DFT results

## TiTl4S4 (P-43m, cubic)
HSE results
calculated band-gap energy: 2.0 eV

## AgLuTe2 (P-421m, tetragonal)
HSE results
calculated band-gap energy: 1.4 eV

## Pb21V7O55P7Te (R3, rhombohedral)
HSE results
calculated band-gap energy: 3.3 eV

## Mg2NdSbO6 (R-3, rhombohedral)
r²SCAN results
remark: 4f levels left out
calculated band-gap energy: 4.4 eV

## CrCoCl6 (R3, rhombohedral)
r2SCAN+U+rVV10 results
calculated band-gap energy: 2.1 eV

## irarsite (IrAsS) (P213, cubic)
HSE results
calculated band-gap energy: 2.5 eV

## CdSrO2 (R-3m, rhombohedral)
HSE results
calculated band-gap energy: 3.3 eV

## C15 NbCr2 (Fd-3m)
r²SCAN results
calculated band-gap energy: 0.0 eV

## Ge2Ta4N3 (P-6m2, hexagonal)
r²SCAN results
calculated band-gap energy: 0.0 eV

## Mg2KHTe2 (P4/mmm, tetragonal)
G0W0 with spin-orbit coupling results
calculated band-gap energy: 3.3 eV

## MgPb2CaO6 (R3, rhombohedral)
r²SCAN results
calculated band-gap energy: 1.2 eV

## Ag3NaGe2O6 (P6322, hexagonal)
HSE results
calculated band-gap energy: 1.8 eV

## Zn3CdSeS3 (R3m, rhombohedral)
HSEsol results
calculated band-gap energy: 2.5 eV

## TlBO3 (Pnma, orthorhombic)
DD-r2SCANH with spin-orbit coupling results
calculated band-gap energy: 3.1 eV

## Al2Ti6O (Fm-3m, cubic)
HSE results
calculated band-gap energy: 0.2 eV

## Ruddlesden–Popper TiLaNaO4
r²SCAN results
calculated band-gap energy: 3.0 eV